HSE06 run on ZrHfO4 (Pc), Sc_Hf-Ta_Hf pair, polar orthorhombic phase, Hf and Zr in alternate (001) planes, charge +1, spin 1/2, about C1 symmetry, nucleus: O with 2 Hf at 2.04 to 2.22 Å and 1 Zr at 2.15 Å, 2.56 Å from the atom with the most spin finished: isotropic ¹⁷O hyperfine constant A_iso = -16.7 MHz, anisotropic ¹⁷O hyperfine coupling constant b (A∥ = a + 2b) = -16.8 MHz, electric quadrupole interaction constant eQV_zz/h of O-17 = 2.10 MHz, EFG asymmetry parameter η = 0.84, net unpaired spin inside the atomic Voronoi polyhedron = 0.097 electrons, integrated s spin density inside the atomic PAW sphere = 0.003 electrons
HSE06 run on monoclinic HfO2, Y_Hf-Y_Hf pair, charge -1, spin 1/2, about C1 symmetry, nucleus: O with 2 Hf at 1.99 to 2.12 Å and 1 Y at 2.17 Å, 2.9 Å from the atom with the most spin (remark: a lower, rearranged state exists) finished: isotropic ¹⁷O hyperfine constant A_iso = -6.12 MHz, anisotropic ¹⁷O hyperfine coupling constant b (A∥ = a + 2b) = -5.01 MHz, electric quadrupole interaction constant eQV_zz/h of O-17 = -1.19 MHz, EFG asymmetry parameter η = 0.48, net unpaired spin inside the atomic Voronoi polyhedron = 0.027 electrons, integrated s spin density inside the atomic PAW sphere = 0.001 electrons
PBEsol on HSE06 geometries run on theta-Al2O3, Mg_Al-N_O pair, charge +1, spin 1/2, on the O site with 3 Al at a mean 1.83 Å and the Al site with 6 O at a mean 1.93 Å, about C1 symmetry, nucleus: O with 3 Al at 1.76 to 1.88 Å, 2.56 Å from the atom with the most spin finished: isotropic ¹⁷O hyperfine constant A_iso = -6.31 MHz, anisotropic ¹⁷O hyperfine coupling constant b (A∥ = a + 2b) = -5.48 MHz, electric quadrupole interaction constant eQV_zz/h of O-17 = 2.81 MHz, net unpaired spin inside the atomic Voronoi polyhedron = 0.033 electrons